Q: What does DFT-LDA give for a Mg₄AgIn₅(110) slab [#123] (9.1-Å-thick slab) (remark: doubtful)?
A: The density of states N(E) averaged over approximately EF ± 0.2 eV is 0.523 states/eV per atom.